trigonal Zn2CdMgO4 (P3m1, No. 156), (11-20) biaxial strain, ε = +1.5% by SevenNet-l3i5 (machine-learned potential) → E_strain 3.114 meV/atom, mean in-plane normal stress in the tension-positive convention 2.530 GPa
monoclinic AlScO3 (C2/m, No. 12), (001) plane strained biaxially by +1.6%, remaining dimensions unchanged by DFT-PBE → E_strain 6.640 meV/atom, mean in-plane normal stress in the tension-positive convention 5.596 GPa
tetragonal TiZrHfSiO8 (I-4m2, No. 119), (001) plane strained biaxially by +1.6%, remaining dimensions unchanged by CHGNet 0.3.0 (machine-learned potential) → E_strain 7.480 meV/atom, mean in-plane normal stress in the tension-positive convention 5.909 GPa
Ge2SSe, sheet, +2% uniaxial strain in its plane, at right angles to a shortest lattice vector by DFT-PBEsol → E_strain 0.759 meV/atom, uniaxial stress (tension positive) 0.307 N/m
stannite Cu2HgGeS4 (I-42m), +2.25% biaxial strain in the (001) plane by SevenNet-0+D3(BJ) (machine-learned potential) → E_strain 3.832 meV/atom, mean in-plane normal stress in the tension-positive convention 1.386 GPa
IrTaTe4, free-standing 2D crystal, +0.5% in-plane biaxial strain by PET-OMat-S+D3(BJ) (machine-learned potential) → E_strain 0.511 meV/atom, mean in-plane stress (σ_xx + σ_yy)/2 (negative in compression) 0.415 N/m
orthorhombic SnSiGe2 (Pmm2, No. 25), (010) biaxial strain, ε = -2% by DFT-PBEsol → E_strain 8.710 meV/atom, mean in-plane normal stress in the tension-positive convention -2.747 GPa
cubic Cu2S (Pn-3m, No. 224), (001) biaxial strain, ε = +3% by MACE-MPA-0 (machine-learned potential) → E_strain 1.561 meV/atom, mean in-plane normal stress in the tension-positive convention 0.495 GPa
orthorhombic ZnMgF4 (Cmmm, No. 65), -1.6% axial strain in the [010] direction by DFT-PBE → E_strain 1.530 meV/atom, axial stress under uniaxial loading (tensile positive) -2.584 GPa
tetragonal TiSnBa2O6 (P4/mmm, No. 123), (001) biaxial strain, ε = -0.8% by DFT-r2SCAN → E_strain 1.851 meV/atom, mean in-plane normal stress in the tension-positive convention -2.808 GPa
tetragonal TiSi3O8 (P-4m2, No. 115), +2% axial strain in the [001] direction by rigid-ion Morse (force field) → E_strain 1.603 meV/atom, axial stress under uniaxial loading (tensile positive) 1.435 GPa
trigonal Ga3P2As (P3m1, No. 156), shear strain of +4.5% between the [11-20] and [0001] directions by CHGNet 0.3.0 (machine-learned potential) → E_strain 1.601 meV/atom, σ_shear 0.539 GPa
monoclinic Ta2ScLuO8 (P2, No. 3), (001) biaxial strain, ε = -1.5% by DFT-PBE → E_strain 4.814 meV/atom, mean in-plane normal stress in the tension-positive convention -4.331 GPa
AgAuTe (Cmcm), -4.5% uniaxial strain along [001], other dimensions held by PET-OMat-S+D3(BJ) (machine-learned potential) (remark: doubtful: it relaxed to a cell whose proportions differ from the given one's by over 8%) → E_strain 3.367 meV/atom, axial stress under uniaxial loading (tensile positive) -1.085 GPa
trigonal In3P2As (P3m1, No. 156), (0001) biaxial strain, ε = +1.5% by DFT-PBE → E_strain 4.423 meV/atom, mean in-plane normal stress in the tension-positive convention 1.651 GPa
monoclinic ZrHfN (Pm, No. 6), (001) plane strained biaxially by +1.5%, remaining dimensions unchanged by PET-OMat-S (machine-learned potential) → E_strain 8.899 meV/atom, mean in-plane normal stress in the tension-positive convention 5.817 GPa
orthorhombic Sn2ZrPb3O9 (Pmm2, No. 25), (001) biaxial strain, ε = +0.5% by PET-OMAD-S (machine-learned potential) → E_strain 0.519 meV/atom, mean in-plane normal stress in the tension-positive convention 1.187 GPa
monoclinic AlCuNi (Cm, No. 8), ε = +2.4% along [001], all other strain components zero by MACE-MPA-0 (machine-learned potential) → E_strain 4.707 meV/atom, axial stress under uniaxial loading (tensile positive) 4.906 GPa
layered alpha-AlLiO2, +1% axial strain in the [0001] direction by r2SCAN+D3(BJ) → E_strain 0.544 meV/atom, axial stress under uniaxial loading (tensile positive) 2.806 GPa
Cd3Ga2SnO8 (Cm), +1.2% biaxial strain in the (001) plane by SevenNet-0 (machine-learned potential) → E_strain 1.928 meV/atom, mean in-plane normal stress in the tension-positive convention 1.923 GPa
hexagonal-diamond Ge (P63/mmc), +3% uniaxial strain along [11-20], other dimensions held by PET-OMAD-S (machine-learned potential) → E_strain 6.489 meV/atom, axial stress under uniaxial loading (tensile positive) 3.042 GPa
hexagonal Ru9Re (P-6m2, No. 187), (0001) biaxial strain, ε = +1% by MACE-MPA-0 (machine-learned potential) → E_strain 6.189 meV/atom, mean in-plane normal stress in the tension-positive convention 6.921 GPa
cubic SnAgCu2 (Fm-3m, No. 225), shear strain of +1.5% between the [110] and [001] directions by MACE-MPA-0 (machine-learned potential) → E_strain 0.537 meV/atom, σ_shear 0.713 GPa
trigonal SnSSe (P3m1, No. 156), (0001) biaxial strain, ε = +2.4% by CHGNet 0.3.0+D3(BJ) (machine-learned potential) → E_strain 4.420 meV/atom, mean in-plane normal stress in the tension-positive convention 1.203 GPa